otherwise H-covered 3C-SiC(001)-2×1, reaction PH3(g) → PH2* + H* (dissociative adsorption) at the two atoms of one dimer (bare Si and bare Si), 1.52 nm² cell
functional: transition-state theory on HSE06-D3(BJ)//r2SCAN+rVV10
remark: r2SCAN+rVV10 missed its lab check on barriers
log10 of the rate constant of crossing the barrier in s⁻¹ (from the adsorbed state, 1100 °C): 11.2
log10 of the rate constant of crossing the barrier in s⁻¹ (from the adsorbed state, 1350 °C): 11.5
log10 of the rate constant of crossing the barrier in s⁻¹ (from the adsorbed state, 1600 °C): 11.6